Computed values

DD-r2SCAN run on hafnium zirconate (space group Pc, No. 7), Ti replacing Hf, total magnetic moment 0 μB for q = 0 and 1 μB for q = -1 (remark: the host also self-traps holes; such values missed their lab check) finished: emission width at 0 K (hole capture at charge -1) = 0.55 eV
rev-vdW-DF2//r2SCAN+rVV10 run on initially bare β-Si3N4(10-10) surface at an adsorbed Cl coverage of 4.5 nm⁻², simulation cell with a 1.32 nm² cross-section parallel to the surface (remark: a rebuilt layer, which a real surface needn't reach) finished: shift of the vacuum level from the unmodified surface (against the potential deep in the slab) = 0.14 eV
DD-PBE0 on HSE06 geometries run on beta-gallia (space group C2/m, No. 12), Hf replacing Ga neighboring Mg replacing Ga, charge +1, spin 1/2, on the Ga site with 6 O at a mean 2.00 Å and the Ga site with 6 O at a mean 2.00 Å, about C1 symmetry, nucleus: Mg with 6 O at 1.98 to 2.12 Å, part of the defect, 2.12 Å from the atom with the most spin finished: net spin on the atom (in its Voronoi cell) = -0.003 electrons
transition-state theory on ωB97M-V//r2SCAN+rVV10 run on chlorine-terminated Ge(110) surface, reaction GeCl2(g) + Cl* → GeCl3* (insertion in a surface bond) at a surface Ge atom, cell cross-section 1.36 nm² parallel to the surface (remark: not checked against measurements; includes the strain of a crowded layer) finished: log10 of the rate of crossing the barrier in s⁻¹ (from the gas at 1 Torr, per free site, 300 °C) = -7.9, log10 of the rate of crossing the barrier in s⁻¹ (from the gas at 1 Torr, per free site, 400 °C) = -6.7, log10 of the rate of crossing the barrier in s⁻¹ (from the gas at 1 Torr, per free site, 500 °C) = -5.7, log10 of the rate constant of crossing the barrier in s⁻¹ (from the adsorbed state, 300 °C) = -0.6, log10 of the rate constant of crossing the barrier in s⁻¹ (from the adsorbed state, 400 °C) = 1.2, log10 of the rate constant of crossing the barrier in s⁻¹ (from the adsorbed state, 500 °C) = 2.5
HSE06 ΔSCF on r2SCAN+rVV10 geometries run on hydroxylated wurtzite ZnO(0001) (5.6 bridging OH/nm²), surface Zn atom (bonded to 3 O, and to O of the adsorbate; 1.4 Å below the adsorbate-free surface's top heavy atom) beside the adsorbed product of the step O-GaMe2* + H2O → O-GaMe(OH)* + CH4 (earlier: GaMe3 binds at O-H and loses Me as CH4), surface coverage 0.92 nm⁻² (remark: its lab check passed, but had no case like this; the slab has an unscreened polarization field; the slab's own field lowers the top's lines by roughly 0.2 eV against the substrate's; the product may have lower forms) finished: core-level Zn 2p3/2 binding-energy shift (relative to the substrate's own line) = -0.01 eV
r2SCAN-D4//ωB97X-D3(BJ) run on the gas-phase dissociative ionization e⁻ + SbCl2(NEtMe) → SbCl2⁺ + NEtMe + 2 e⁻ (remark: not checked against measurements) finished: thermochemical threshold energy at 0 K = 10.49 eV
CCSD(T)//ωB97X-D3(BJ) run on exchange reaction WH2F4(g) + AlH3(g) → WH3F3(g) + AlH2F(g) (remark: not checked against measurements) finished: reaction enthalpy at 298 K = -114.9 kJ/mol
ωB97X-D3(BJ) run on exchange reaction SiH2F2(g) + BH3(g) → SiH3F(g) + BH2F(g) finished: Si-H distance (new bond in the first product) = 1.48 Å, Si-H Mayer bond order (new bond in the first product) = 0.95, Hirshfeld charge on the Si in the first product = 0.43 e, B-F distance (new bond in the second product) = 1.32 Å, B-F Mayer bond order (new bond in the second product) = 1.21, Hirshfeld charge on the B in the second product = 0.26 e
r2SCAN meta-GGA run on indium gallium oxide (amorphous, 1 In per 1 Ga), O atom (bonded to 2 In and 2 Ga at 1.88 to 2.35 Å), pristine, quenched model 6 (remark: such values missed their lab check; a learned potential made the glass) finished: quadrupole coupling C_Q of ¹⁷O = -2.11 MHz, field-gradient asymmetry η = 0.75
rev-vdW-DF2 with HSE06 band edges run on Mg1 Se2 Zn1 (space group P-4m2, No. 115), Y replacing Zn, ordered structure, atoms exchanged with the bulk elements (remark: not checked against measurements) finished: formation energy with Fermi level in mid gap = -1.85 eV, most stable charge with Fermi level in mid gap = 1 e
optB86b-vdW on r2SCAN geometries run on titanium trialuminide (space group I4/mmm, No. 139), Ir diffusion by exchange with a vacancy, starting from Ir_Al + V_Al, lowest-energy pair with Ir moved to the Ti site (remark: not checked against measurements; activation energies built on it missed their lab check) finished: migration barrier (within the (001) plane) = 1.34 eV, upper bound on the migration barrier (in all three dimensions) = 1.90 eV, top of the highest hop in which the guest moves (above the lowest guest-vacancy pair) = 1.34 eV
PBEsol ΔSCF on r2SCAN+rVV10 geometries run on bare (-111) surface of monoclinic ZrO2, Zr atom (bonded to 4 N, and to 2 O of the surface) of intact adsorbed Zr(NEtMe)4, surface coverage 0.75 nm⁻² (remark: its lab check passed, but had no case like this; less sure for a transition metal in a compound) finished: core-level Zr 3d5/2 binding-energy shift (relative to the substrate's own line) = -1.05 eV
HSE06 hybrid DFT run on tetragonal SrTiO3 (space group I4/mcm), Co on Ti's site, charge +1, spin 1, about C1 symmetry, nucleus: O with 1 Co at 1.76 Å, 1 Ti at 2.25 Å and 4 Sr at 2.68 to 2.81 Å, 1.76 Å from the atom with the most spin (remark: a lower, rearranged state exists; some of the distortion may be the host's own) finished: net p spin on the atom (in its PAW sphere) = 0.207 electrons
r2SCAN+rVV10 run on Ru(0001) with 0.25 ML of O in hcp hollows, (2×2), band of the antisymmetric N-C stretch of CH3 bonded to N (the higher in wavenumber of 2 such; 2 modes per cell) at the reacting site after the step Ti(NMe2)4 → Ti(NMe2)3* + NMe2*, cell covering 1.0 square nanometres (remark: not checked against measurements; the product may have lower forms) finished: infrared intensity (per cell, field normal to the surface) = 17 km/mol
r2SCAN meta-GGA run on an extra B atom in amorphous Mo2C, relaxed from the largest voids, mean over sites (remark: not checked against measurements; a learned potential made the glass) finished: solution energy (against bulk B) = -0.09 eV
HSE06 hybrid DFT run on luzonite Ga3AlAs4 (space group P-43m, No. 215), Re replacing Al, ordered phase of the alloy finished: distance from the Re atom to its nearest neighbour, As (charge +1) = 2.40 Å, displacement of the Re atom from the lattice site (charge +1) = 0.01 Å, distance from the Re atom to its nearest neighbour, As (charge 0) = 2.40 Å, displacement of the Re atom from the lattice site (charge 0) = 0.01 Å, distance from the Re atom to its nearest neighbour, As (charge -1) = 2.39 Å, displacement of the Re atom from the lattice site (charge -1) = 0.13 Å
DFT (PBEsol) run on N diffusion along the coincidence interface of Ir(111) with Ta-terminated WC-type TaN(0001), matched at 16:13 surface cells, rotated by 13.9°, TaN strained by 2.7% and 2.7% (remark: the same calculation in r2SCAN missed its lab check; an idealized interface) finished: energy of the substitutional N above the most stable state of N there = 0.97 eV, energy of the interstitial N above the most stable state of N there = 0.00 eV
HSE06 hybrid DFT run on 4H-carborundum, Si-on-C antisite defect neighboring a Si-on-C antisite defect, ground-state configuration in each charge state (remark: its two charges lie on unlike sites or axes; not checked against measurements) finished: transition level above the valence band top at a hydrostatic volume change of -1.5% (+1/0) = 1.238 eV, transition level above the valence band top at a hydrostatic volume change of +1.5% (+1/0) = 1.151 eV, transition level above the valence band top at -2% biaxial strain in the (001) plane (+1/0) = 1.513 eV, transition level above the valence band top at +2% biaxial strain in the (001) plane (+1/0) = 0.783 eV, transition level above the valence band top at -1% strain under uniaxial stress along [100] in the most favourable orientation (+1/0) = 1.325 eV, transition level above the valence band top at +1% strain under uniaxial stress along [100] in the most favourable orientation (+1/0) = 1.146 eV
r2SCAN+rVV10 run on H_ad–Sn_W complex, free-standing 2H-phase WS2 single layer (remark: the same atoms are lower as another defect; not checked against measurements) finished: binding energy (positive if they attract) (between neutral defects) = 1.67 eV
r2SCAN+rVV10 run on Si(110) with a monolayer of H (one on each outermost Si atom), etch step (*Si)(*SiH)2SiH + NF2(g) → (*Si)(*SiH)2Si• + NHF2(g) (NF2• taking H), computational cell spanning 1.25 nm² in the surface plane finished: zero-point correction to the activation barrier (from the adsorbed state) = -0.05 eV, zero-point correction to the transition-state energy (relative to the separated reactants) = -0.04 eV, zero-point correction to the adsorption energy before reaction = 0.02 eV, zero-point correction to the reaction energy (from the separated reactants to the separated products) = 0.15 eV
RPBE ΔSCF on r2SCAN+rVV10 geometries run on W(110) surface with a 1/2 ML (2×1) oxygen overlayer in threefold sites, surface O atom (bonded to 3 W, and to Mo of the adsorbate; 0.1 Å above the adsorbate-free surface's top heavy atom) beside the adsorbed product of the step MoO2Cl2 → MoO2Cl* + Cl*, surface coverage 0.88 nm⁻² (remark: its lab check passed, but had no case like this; the product may have lower forms) finished: core-level O 1s binding energy (from the Fermi level, calibrated to one measured line) = 531.05 eV
B3LYP-D4/C-PCM run on second transition state in the aqueous cleavage of the Hf-N bond of HfF3-NHHf(OH)3 (a cluster model of the oxidised surface of a nitride of Hf) by HF with H3O⁺, 3 further explicit waters, etchant at 1 mol/L, its parts already together, a path on which the metal first binds the new group; at this point: Hf-N breaks finished: Hf-N distance (bond to the leaving group) = 3.165 Å, magnitude of the imaginary frequency = 86 cm-1
rev-vdW-DF2 run on solid Er(C14H26NO2)3 (C14H26NO2 has SMILES COCCN=C(C=C([O-])C(C)(C)C)C(C)(C)C), molecular solid crystallizing in P21/c, primitive cell containing 4 formula units finished: density = 1.287 g/cm³, lattice constant along the unique axis = 26.922 Å
r2SCAN ΔSCF on r2SCAN+rVV10 geometries run on clean Cu(111), Cl atom (in Cl3Mo; bonded to Mo, and to 2 Cu of the surface) of the adsorbed product of the step MoCl4* → MoCl3* + Cl* (earlier: MoCl5 dissociates at its bond to Cl), surface coverage 1.14 nm⁻² (remark: not checked against measurements; the product may have lower forms) finished: core-level Cl 2p3/2 binding-energy shift (relative to Cl bonded to H in gaseous HCl, after adding the adsorbate-free surface's work function) = -4.04 eV, initial-state part of the Cl 2p3/2 shift (relative to Cl bonded to H in gaseous HCl, after adding the adsorbate-free surface's work function) = 0.30 eV, final-state (screening) part of the Cl 2p3/2 shift (relative to Cl bonded to H in gaseous HCl, after adding the adsorbate-free surface's work function) = -4.34 eV